Computed values

With r2SCAN, we obtain for NpBi3 (I4/mmm) a D_calc of 11.79 g/cm^3, a cohesive energy of 3.12 eV/atom and an electronic DOS g(EF) of 0.71 per eV per atom.
Calculations on ordered Sn0.5Ge0.5Se (R3m, #160) with vdW-DF-cx yield a D_calc of 5.97 g/cm^3 and an E_compound − E_competing phases of 15 meV per atom.
With r2SCAN, we obtain for BaVS3 (Cmc21) a D_calc of 4.05 g/cm^3, an E_compound − E_competing phases of 15 meV per atom and a cohesive energy of 4.77 eV/atom. Experiment gives BaVS3 (hexagonal, P63/mmc) a density of 4.28 g/cm³ (X-ray diffraction).
Calculations on La3As2Te (P-3m1) with r2SCAN yield a D_calc of 6.15 g/cm^3, an E_compound − E_competing phases of -7 meV per atom, a cohesive energy of 5.20 eV/atom and an electronic DOS g(EF) of 0.28 per eV per atom.
Calculations on ZrGeTe4 (Cmc21) with vdW-DF3-opt2 yield a D_calc of 6.36 g/cm^3 and an E_compound − E_competing phases of -3 meV per atom.
Calculations on PmAl3 (P63/mmc) with r2SCAN yield a D_calc of 4.52 g/cm^3, an E_compound − E_competing phases of -36 meV per atom and an electronic DOS g(EF) of 0.31 per eV per atom.
With r2SCAN, we obtain for aluminum fluoride (AlF3) (P4/nmm, #129) a D_calc of 2.98 g/cm^3, an E_compound − E_competing phases of 23 meV per atom and a cohesive energy of 5.40 eV/atom. In the lab, AlF3 (R-3c) shows a cohesive energy of 2067.5 kJ/mol, or 5.3571 eV per atom (298 K, standard enthalpy of atomisation). In the lab, AlF3 (trigonal, R-3c) shows a density of 3.1 g/cm³.
Calculations on Li4Mo3O8 (C2, #5) with r²SCAN+U yield a D_calc of 4.55 g/cm^3 and an E_compound − E_competing phases of 68 meV per atom.